First-principles data

At the r2SCAN meta-GGA level, an In atom (with a share of the trapped electrons; neighbours O at 2.14, 2.18, 2.22 and 2.23 Å; nearest metal Ga at 2.60 Å; 2.26 Å from the defect) at an O vacancy holding one H (charge -1; as H on metal; the missing O was bonded to 3 In and 1 Zn; nearest metals In at 2.0 Å, Zn at 2.2 Å, In at 2.3 Å, In at 2.3 Å and Ga at 3.0 Å) in amorphous In-Ga-Zn oxide (In:Ga:Zn = 3:1:1) (remark: such values missed their lab check, which had only other elements; a learned potential made the glass; it may ionize in a larger cell; metals trap two of the electrons, and in HSE06 such forms are almost never as stable as charge +1; includes a lasting rearrangement of the glass) shows a ¹¹⁵In quadrupolar coupling constant C_Q of -237 MHz and a quadrupolar asymmetry of 0.12.
At the GGA-PBEsol level, B diffusion along the coincidence interface of Mo(110) with Si-terminated 3C-SiC(111) (matched at 6:5 surface cells, rotated by 19.5°, SiC strained by 2.3% and 0.2%) (remark: the same calculation in r2SCAN missed its lab check; an idealized interface; some host atoms leave their sites in the lowest form) shows a segregation energy, E_seg, with respect to the most stable bulk site in Mo (negative for attraction) of -2.11 eV.
According to HSE06 hybrid DFT, the yttrium-titanium pair (Y_Zr–Ti_Zr) in baddeleyite (ZrO2) (charge 0, spin 1/2, about C1 symmetry, nucleus: Zr with 7 O at 2.01 to 2.35 Å, 2.19 Å from the atom with the most spin) (remark: a lower, rearranged state exists; the isotropic part lacks core polarization) has an anisotropic component (A∥ − A_iso)/2 of the ⁹¹Zr hyperfine tensor of -0.72 MHz.
At the r2SCAN ΔSCF on r2SCAN+rVV10 geometries level, a surface Rh atom (bonded to 9 Rh, and to Cl of the adsorbate; level with the adsorbate-free surface's top heavy atom; one of 6 alike) beside the adsorbed product of the step TiCl3* → TiCl2* + Cl* (earlier: TiCl4 dissociates at its bond to Cl) on pristine Rh(111) (coverage 1.01 per nm²) (remark: its lab check passed, but had no case like this; the product may have lower forms) shows a binding energy of the Rh 3d5/2 photoemission line (zero at the Fermi level, calibrated using one measured line) of 306.89 eV, a Rh 3d5/2 core-level shift with respect to the substrate line of -0.33 eV, an initial-state contribution to the Rh 3d5/2 core-level shift relative to the substrate peak of -0.39 eV and a final-state term of ΔE_B(Rh 3d5/2) relative to the substrate peak of 0.06 eV.
At the r2SCAN with semicore states level, an In atom (bonded to 6 O at 2.13 to 2.29 Å) in amorphous InZnO_x (In/Zn = 1/5) (defect-free, quenched sample 5) (remark: such values missed their lab check, which had only other elements; a learned potential made the glass) shows a ¹¹⁵In quadrupolar coupling constant C_Q of 188 MHz.
At the binary-encounter-Bethe (BEB) theory on G0W0 levels//ωB97X-D3(BJ) level, gaseous C2F4 (name: tetrafluoroethylene) (remark: this method missed its lab check) shows a maximum total ionisation cross section by electron impact of 7.78 Å².
According to r2SCAN meta-GGA, calcium at the coincidence-lattice interface of copper (111) with the (0001) face of β-phase Si3N4 (one solute atom per 0.50 nm², matched at 9:1 surface cells, rotated by 0°, Si3N4 strained by -0.3% and -0.3%) (remark: this method missed its lab check; an idealized interface, with no sites tried inside the Si3N4; the conductor would break within itself first; the fracture surfaces are metastable; includes a transfer of charge that parted faces wouldn't have) has a Rice-Wang ΔW_sep per solute, solute retained on the cleaved Si3N4 surface (< 0 embrittling) of -2.12 eV and a solute-induced change in the work of separation per unit area, with the solute left on the Si3N4 fracture surface of -0.68 J/m2.
At the r2SCAN+rVV10 level, the reaction Hf-O + HBr → Hf-Br + H-O of one molecule with one Hf-O bond in amorphous HfAl2O5 (at one 2.96 Å bond picked as typical, with the attacked Hf bonded to 6 O, and the leaving O to 3 Al at angles of 74°, 77° and 136° to the bond, in the product) (remark: a learned potential made the glass; other bonds change too; the molecule falls apart with no barrier; the search may have missed a lower form) shows a Bader charge on the attacked Hf atom of 2.54 e, a leaving O Bader charge of -1.53 e, a Bader charge of the bromine from the molecule of -0.68 e and a QTAIM charge of the transferred H atom of 0.60 e.
At the HSE06 hybrid DFT level, a mercury-for-silicon substitution in low quartz (SiO2) (charge -1, spin 1/2, about C2 symmetry, nucleus: O with 1 Si at 1.59 Å and 1 Hg at 1.98 Å, 1.98 Å from the atom with the most spin, mean of 2 alike) shows an isotropic hyperfine parameter a for ¹⁷O of -13.5 MHz, a ¹⁷O dipolar hyperfine coupling T (A∥ = a_iso + 2T) of -22.3 MHz, a ¹⁷O nuclear quadrupole coupling e²Qq/h of -6.46 MHz, a η_EFG of 0.58, a N↑ − N↓ in the atom's Voronoi cell of 0.125 electrons and a PAW-sphere s spin population of the atom of 0.003 electrons.
At the r2SCAN meta-GGA level, an O vacancy near the interface of SiO2 on Si0.75Ge0.25(001) strained to Si (0.9 Å into the Si0.75Ge0.25 from interface 1, total charge 0, reaction: among the atoms of Si-Si + NH3, a step that breaks N-H and forms Si-H) (remark: one path at one site in one model; a more direct path may be much lower; not checked against measurements) shows an E_TS − E(site⁰) − E(NH3, gas) of 0.15 eV.
According to rev-vdW-DF2, Ru(acac)2(CO)2 adsorbed on Ru(10-15) precovered with 4.1 CH3 per nm² (1.69 nm² cell, acac: acetylacetonate) has a shortest Ru(adsorbate)–Ru(surface) bond length of 2.76 Å, a d(C_ads–Ru_surf), shortest of 1.96 Å, a d(O_ads–Ru_surf), shortest of 2.10 Å, a length of the longest C-C bond within the adsorbed species of 1.51 Å, a largest Ru-O bond length inside the adsorbate of 2.18 Å and a largest C-O bond length inside the adsorbate of 1.37 Å.
At the harmonic transition-state theory on rev-vdW-DF2 level, the reaction CH2CCHCCH* → CH2CCHCC* + H* on Sc/Si-terminated ScSi(010) (axes c < a < b) (remark: this method missed its lab check on barriers) shows a log10 of the forward rate constant in s⁻¹ at 200 °C of -0.9, a log10 of the forward rate constant in s⁻¹ at 300 °C of 1.7, a log10 of the forward rate constant in s⁻¹ at 400 °C of 3.5, a 300 °C reverse rate constant per site at unit coverages, log10(k/s⁻¹) of 4.6 and a log10 of the reaction probability per gas-surface collision at 300 °C of 0.0.
At the r2SCAN on r2SCAN+rVV10 geometries level, reacted HBr (split into Br (on Ta) and H (on O)) on amorphous Ta2O5 with 4.7 OH per nm² (coverage 0.79 per nm²) (remark: one small patch, and a learned potential made the glass; the surface is metastable, as it has a lower form; other products may be lower) shows an adsorbate-induced vacuum level shift relative to the adsorbate-free surface of 0.51 eV.
According to r2SCAN+rVV10, the reaction O-GaCl2* + H2O → O-GaCl(OH)* + HCl (co-reactant's ligand exchange; following O-H* + GaCl3 → O-GaCl2* + HCl; the grafted Ga is bonded to one O and one OH of the surface) on hydroxylated wurtzite ZnO(0001) with 5.6 bridging OH/nm² (1.08 nm² cell) (remark: the polar slab has an unscreened field; the reference surface relaxed to a lower form) has a formed Ga-O bond length in the final state (FS) of 1.83 Å and a formed H-O bond length in the final state (FS) of 0.96 Å.
At the RPBE//r2SCAN+rVV10 level, the reaction Si-H* + AlEt3 → Si-Et* + AlHEt2 (ligand's swap with surface hydrogen) on Si(100)-(2×1), with one H on each dimer atom (1.18 nm² cell) (remark: not checked against measurements) shows a reaction barrier with respect to the adsorbed initial state of 1.16 eV, an energy of the activated complex with the isolated reactants taken as zero of 1.53 eV, a reverse activation energy relative to the adsorbed products of 0.77 eV and an overall activation energy (maximum energy increase from any state to any later state, including desorption) of 1.53 eV.
According to HSE06 hybrid DFT, As on Ge's site next to Si on Ge's site in rutile GeO2 (space group P42/mnm) (charge 0, spin 1/2, about C2v symmetry, nucleus: Ge with 6 O at 1.87 to 1.92 Å, 2.93 Å from the atom with the most spin) (remark: this charge is never the stable one; the isotropic part lacks core polarization) has a smallest-magnitude principal value of the ⁷³Ge hyperfine tensor of -21.5 MHz, a principal HFCC A(⁷³Ge), intermediate in magnitude of -21.6 MHz and a largest-magnitude principal value of the ⁷³Ge hyperfine tensor of -21.7 MHz.
At the CCSD(T) with measured sublimation enthalpies and rev-vdW-DF2's formation energy of the solid level, the reaction NiCp(NO)(g) + 4 SiH3Cl(g) → NiSi2(s) + 1/3 CpH(g) + 2 SiCl2(g) + 2/3 C2H2(g) + HCN(g) + CO(g) + 19/3 H2(g) shows an enthalpy change of the reaction at 298 K of 2.05 eV.
At the binary-encounter-Bethe (BEB) theory on G0W0 levels//ωB97X-D3(BJ) level, gaseous Y(NEtMe)2(OH) (name: bis(ethylmethylamido)(hydroxo)yttrium) (remark: not checked against measurements) shows a total electron-impact ionization cross section Q_ion(8 eV) of 0.136 Å², a total electron-impact ionization cross section Q_ion(10 eV) of 1.03 Å², a total electron-impact ionization cross section Q_ion(12 eV) of 2.41 Å², a total electron-impact ionization cross section Q_ion(15 eV) of 5.72 Å², a total electron-impact ionization cross section Q_ion(20 eV) of 12.5 Å² and a total electron-impact ionization cross section Q_ion(30 eV) of 21.9 Å².
At the GGA-PBEsol level, polar orthorhombic (Pca21) Hf0.5Zr0.5O2 with Mg on 3.12% of the cation sites and compensating vacancies on 1.56% of the O sites ((001) film at +1% biaxial strain, one quasi-random Zr16Hf15MgO63 cell, uniform polarization reversal through the tetragonal structure) (remark: not checked against measurements) shows a polarisation switching barrier of 48.4 meV per formula unit, a ΔE(reversed − initial), same dopant site occupancy of 8.8 meV per formula unit and a switched charge density along c divided by two (P_s) of 47.1 μC cm⁻².
According to r2SCAN meta-GGA, an O atom (bonded to 2 Ga and 1 Zn; 2.96 Å from the defect) at interstitial H (charge -1; as H on metal; nearest metals Zn at 1.8 Å, In at 2.0 Å, Zn at 2.0 Å, Ga at 3.1 Å and Zn at 3.6 Å) in a-InGaZnO (In:Ga:Zn = 1:3:2) (remark: such values missed their lab check; a learned potential made the glass; usually not the lowest form at this charge; includes a lasting rearrangement of the glass) has a ¹⁷O NMR quadrupolar coupling parameter C_Q of 4.96 MHz and a quadrupolar asymmetry of 0.71.
According to LAK on r2SCAN geometries, an O atom (bonded to 2 Ga at 1.78 to 1.79 Å) in amorphous InGaO_x (In/Ga = 1/5) (defect-free, quenched sample 6) (remark: such values missed their lab check; a learned potential made the glass) has a ¹⁷O NMR quadrupolar coupling parameter C_Q of -4.53 MHz.
According to ωB97M-V/SMD//B3LYP-D4 with no outer waters, the displacement of 3 H2O from aqueous [Mn(C6H4O2)(H2O)4] by C6H4O2²⁻ to form [Mn(C6H4O2)2(H2O)]²⁻ (ligand, in any protonation state: catecholate) (remark: this method missed its lab check; the method's mean absolute error on like measurements is 9.3 log units) has a log stability constant (log₁₀ K) at 25 °C of 16.0 and a standard Gibbs free energy of reaction at 25 °C of -91.1 kJ mol⁻¹.
According to HSE06 hybrid DFT, the O-site F dopant in low-density a-InGaZnO4 (5.53 g/cc) (at an O site originally bonded to Ga at 1.81 Å, Ga at 1.90 Å, In at 2.14 Å) (remark: a learned potential made the glass; not checked against measurements; one site in one model) has a Fermi level, counted upwards from the conduction band minimum, at which the ion takes two electrons and parts into a neutral O vacancy and a distant ion (charge +1) of 0.30 eV.
According to r2SCAN meta-GGA, Mo substitution for Al at the coincidence-lattice interface between RuAl(110) and O-terminated α-quartz SiO2(0001) (substituting for Al 2.8 Å from the interface plane, one solute atom per 1.26 nm², matched at 10:6 surface cells, rotated by 0°, SiO2 strained by 1.1% and -1%) (remark: not checked against measurements; an idealized interface, with no sites tried inside the SiO2; the partner has distorted; may not be fully relaxed; the host has moments that may be an artifact; the interface was relaxed in a higher electronic state) has an E_seg relative to a substitutional site in bulk RuAl (negative if bound) of 0.84 eV.
At the HSE06 hybrid DFT level, the nitrogen-magnesium pair (N_C–Mg_C) in diamond (C) (in its lowest form at each charge) shows a Fermi level above E_V at which the stable charge state changes between +1 and 0, for a hydrostatic volume change of -1.5% of 1.316 eV, a Fermi level above E_V at which the stable charge state changes between +1 and 0, for a hydrostatic volume change of +1.5% of 1.312 eV, a thermodynamic transition level +1/0 above the valence band edge for -2% biaxial strain on (001), in the most stable defect orientation of 1.121 eV, a thermodynamic transition level +1/0 above the valence band edge for +2% biaxial strain on (001), in the most stable defect orientation of 1.003 eV, a thermodynamic transition level (+1/0) relative to the valence band maximum, uniaxial stress along [110] giving -1% strain, energetically preferred orientation of 1.247 eV and a thermodynamic transition level (+1/0) relative to the valence band maximum, uniaxial stress along [110] giving +1% strain, energetically preferred orientation of 1.255 eV.
At the r2SCAN meta-GGA level, a regular C-C bond with added NH near the interface of SiO2 on the polar faces of 4H-SiC (model 4) (1.1 Å into the 4H-SiC from interface 1, the Si face, (0001), of 4H-SiC against SiO2) (remark: one site in one model; a lower structure may be missing; the defect moves or rebonds away from this site; not checked against measurements) shows a passivation reaction energy (negative if exothermic) exchanging atoms with N2 molecules and H2 molecules (Fermi level at mid-gap of 4H-SiC) of -0.01 eV and a passivation reaction energy (negative if exothermic) from NH3, releasing H2 (Fermi level at mid-gap of 4H-SiC) of 0.98 eV.
At the PBEsol on HSE06 geometries level, Si on Hf's site next to Ti on Hf's site in HfO2 (space group Pca21) (charge -3, spin 3/2, about C1 symmetry, nucleus: Ti with 7 O at 2.19 to 2.40 Å, part of the defect and with the most spin) (remark: not checked against measurements; a state with opposed spins is lower; the ground state is unsure; the electron may be partly the host's own) shows a quadrupole coupling constant eQV_zz/h for titanium-47 of -24.0 MHz.
According to r2SCAN meta-GGA, interstitial B in Ti2N (space group P42/mnm) (another low site, B takes a site of N and pushes that atom out, B next to 6 Ti and 1 N, host N displaced off the lattice sites, 0.18 Å from the nearest ideal N site) has a ħω_min of the three B normal modes (frozen host) of 70 meV, a B vibrational energy ħω (middle of three modes, frozen host lattice) of 83 meV and a highest B vibrational frequency ħω in the rigid-lattice approximation of 84 meV.
According to r2SCAN meta-GGA, a Ga atom (bonded to 4 O; 3.60 Å from the defect) at an O vacancy with one H 2.1 Å away (charge -1; as H on metal; the missing O was bonded to 3 Ga; the metals nearest to the vacant site are Ga at 1.7 Å, In at 1.7 Å, Ga at 2.7 Å, Ga at 3.3 Å and Ga at 3.4 Å) in amorphous In-Ga oxide (In:Ga = 1:1) (remark: not checked against measurements; a learned potential made the glass; metals trap two of the electrons, and in HSE06 such forms are almost never as stable as charge +1; includes a lasting rearrangement of the glass; without the cell's charged background, about 0.2 eV higher per unit of positive charge; with the core hole its sign may differ) has a Ga 1s binding energy shift without final-state effects, relative to the Ga average in the defect-free film of 0.48 eV and a change in the atom's initial-state Ga 1s binding energy on introducing the defect of 0.34 eV.
According to r2SCAN+rVV10, a shorted capacitor of polar (Pca21) Hf0.5Zr0.5O2 (001) between N-ended TiN(111) electrodes (8 cation planes thick, ordered alloy, rock-salt TiN strained to fit the film, abrupt single-domain model, polarization counted from cubic fluorite, with 1/2 O added for each outermost cation at its top interface, polarized toward the top interface) (remark: not checked against measurements; an electrode reconstructed) has an out-of-plane zero-field polarization of the structure at the film center, relative to cubic fluorite of 58.2 μC cm⁻², an electric displacement at the centre of the film of 59.3 μC cm⁻² and an out-of-plane lattice strain in the center of the film relative to bulk under the same in-plane strain of -0.2 %.
According to DD-PBE0 on HSE06 geometries, In on Ga's site next to Zn on Ga's site in β-Ga2O3 (space group C2/m) (charge 0, spin 1/2, on the Ga site with 4 O at a mean 1.84 Å and the Ga site with 6 O at a mean 2.00 Å, about Cs symmetry, nucleus: Ga with 4 O at 1.83 to 1.87 Å, 4.44 Å from the atom with the most spin, mean of 2 alike) (remark: the isotropic part lacks core polarization) has a ⁶⁹Ga isotropic hyperfine coupling of -2.92 MHz and a Ga-69 dipolar hyperfine constant A_dip (A∥ = A_iso + 2A_dip) of 0.73 MHz.
At the LAK on r2SCAN geometries level, an O atom (bonded to 4 In; 3.31 Å from the defect) at interstitial H (charge +1; as a hydroxyl; nearest metals Zn at 2.4 Å, In at 2.8 Å, In at 2.8 Å, In at 2.9 Å and In at 3.2 Å) in amorphous InZnO_x (In/Zn = 2/1) (remark: such values missed their lab check; a learned potential made the glass; the sign means little, as η is near 1) shows a ¹⁷O NMR quadrupolar coupling parameter C_Q of -1.73 MHz.